DFT results

* wurtzite-stannite MgCu2SiSe4: AMSET without the carriers' screening of phonons (r2SCAN's bands fitted to HSE06's, with spin-orbit coupling) μ_e (AMSET, 600 K) 177 cm²/Vs, maximum n-type power factor at 600 K (AMSET) 5.8 μW/(cm K²), Seebeck coefficient calculated with AMSET at 600 K and an electron concentration of 10¹⁹ cm⁻³ -180 μV/K, zT_max (n-type, 600 K, assumed κ_lat) 0.29, electron mobility μ_e at 600 K along the second-highest-mobility axis (AMSET) 184 cm²/Vs, polar optical phonon scattering rate of electrons in the pure crystal at 600 K 44.8 per ps
* BaZrAs2O8 (space group C2/m): r2SCAN+rVV10 net magnetization 0.00 μB/atom
* HfZrS6 (space group Pm): r2SCAN+rVV10 theoretical density 4.64 g/cm^3, energy above the convex hull of competing phases 0 meV atom⁻¹, cohesive energy E_c 5.31 eV per atom
* AlScCO (space group R-3m): PBE0 calculated minimum vertical gap between the valence and conduction bands 3.14 eV, theoretical density 3.59 g/cm^3, energy above the convex hull of competing phases 13 meV atom⁻¹
* Ni2ScLaSi2 (space group P-3m1): r2SCAN, with independent particles film extinction coefficient at 193 nm 2.11, thin-film refractive index (n) at λ = 193 nm 1.60, thickness giving an optical density (OD) of 3 at a wavelength of 193 nm 51 nm
* V3KO7 (space group C2/m): DFT-HSE06 calculated energy band gap 1.88 eV
* Ti2BaO5 (space group C2): r2SCAN+rVV10 calculated minimum vertical gap between the valence and conduction bands 3.06 eV
* Zr2La2O7 pyrochlore, temperature: 300, mass of: La, mass: 55.0: Boltzmann equation in r2SCAN, with La's mass set to 55 relative coherence contribution to the lattice thermal conductivity at room temperature (BTE, r2SCAN, one element's mass changed) 19.31 %, 4-phonon to total scattering rate ratio τ_4ph⁻¹/τ_tot⁻¹ for heat-carrying modes with one element's mass rescaled (phonon BTE, r2SCAN, 300 K) 10.9 %, phonon mean free path at 50% cumulative lattice thermal conductivity at room temperature (BTE, r2SCAN, one element's mass changed) 23.8 nm, κ_L along a at room temperature (BTE, r2SCAN, one element's mass modified) 3.40 W/m·K, κ_l,b (300 K, BTE, r2SCAN, mass substitution on one element) 3.40 W/m·K, r²SCAN Boltzmann transport lattice thermal conductivity κ_lat along c at room temperature with an artificial mass for one element 3.40 W/m·K
* Y6WO12 (space group R-3): Boltzmann equation in r2SCAN off-diagonal share of the lattice thermal conductivity at room temperature from r2SCAN Boltzmann transport 11.86 %, lattice thermal conductivity anisotropy ratio κ_max/κ_min at room temperature (BTE, r2SCAN) 1.33, κ_lat along the lowest-conductivity axis (T = 300 K, BTE, r²SCAN) 4.06 W/m·K, average frequency-normalised phonon broadening at room temperature at the r2SCAN level 2.5 %, Tr(κ_L)/3 at room temperature from DFT (r2SCAN) and the Boltzmann transport equation 4.51 W/m·K
* SiTe (space group Cmc21): vdW-DF-cx theoretical density 4.71 g/cm^3, energy above the convex hull of competing phases 36 meV atom⁻¹
* wurtzite GaP (space group P63mc), (10-10)-oriented surface: DFT-r2SCAN specific surface energy 0.78 J/m²; vs measured: GaP (F-43m): surface energy 2.6 J/m² (single crystal, (100) face, indentation bend fracture)
* GaIrSc2 (space group Fm-3m), (331)-oriented surface: DFT-r2SCAN specific surface energy 1.45 J/m²
* Tl6Si2O7 (space group P-3): G₀W₀@r2SCAN, before the exciton calculated QP gap E_g (G₀W₀, no e–h interaction) 2.94 eV
* ScZnKTe3 (space group Cmcm): DFT-HSE06 calculated energy band gap 1.69 eV
* Ag (space group Fm-3m): r2SCAN, with independent particles film extinction coefficient at 365 nm 0.93, thin-film refractive index (n) at λ = 365 nm 1.25
* zinc-blende GaSb, (100)-oriented surface: DFT-r2SCAN specific surface energy 0.75 J/m²